Calculated properties

We ran LDA (VWN) on a Vac(Nb) (q = 0) center in RuNbTa2 (Fm-3m, No. 225) (32-site supercell) and found that its density of states within about 0.4 eV of the Fermi energy is 0.674 states/eV per atom. We ran r2SCAN on a Sc(Sr) center (site 1 of 2) in CuSr2Ba (R3m, No. 160) (1 out of 14) and found that its energy of substitution is 0.71 eV. We ran r2SCAN+D3(BJ)-ATM on CuSe2Cl (P2_1/c, No. 14) and found that its hole effective mass m_h* harmonically averaged over directions is 1.223 m_e. We ran r2SCAN on Co3Ga2Ge2 (C2/m) and found that its cell length a is 5.600 angstrom, its b is 11.50 angstrom, its cell length c is 3.888 angstrom, its ρ_calc is 8.503 g cm⁻³, its mean nearest-neighbour distance is 2.380 angstrom and its average distance from Ge to its 12 nearest neighbors is 2.641 angstrom. We ran HISS+SOC on a (10-10)-oriented film of AlSr (~12 Å thick, outermost Al replaced by Ga) and found that its density of states within about 0.2 eV of the Fermi energy is 0.580 states/eV per atom. When rubidium niobate (RbNbO3) (R3m, No. 160) is calculated with MVS, the electron band mass is 1.40 m_e. When a 2D slab of BiSbSeTe2 (Cm, No. 8) (thickness 1 layer) is calculated with r2SCAN+rVV10 (remark: doubtful), the ionization potential (IP) is 5.76 eV. When a (100)-oriented Pt3Co surface (I4/mmm, No. 139) (film 5.7 angstroms in thickness) is calculated with r2SCAN, the γ_surf is 2.05 J m⁻². We ran PBEsol on TaAu3S4 (P-43m, No. 215) and found that its extraordinary minus ordinary refractive index is 0.000. When a (11-20)-oriented Ni2Pt7 surface (P-31m, No. 162) (film 4.7 angstroms in thickness) is calculated with HSE06, the density of states within about 0.2 eV of the Fermi energy is 0.451 states/eV per atom, the spin polarisation of the electronic states near the Fermi level is 8.58 % and the largest single-site spin moment (m_max) is 1.462 μB. We ran PBEsol on a (11-20)-oriented PdCeP surface (P6_3/mmc, No. 194) (film 8.3 angstroms in thickness) and found that its E_vac − E_F is 3.39 eV. We ran PBEsol on a (100)-oriented Zn2Au2Sr surface (I4/mmm, No. 139) (film 4.2 angstroms in thickness) and found that its density of states within about 0.2 eV of the Fermi energy is 0.407 states/eV per atom.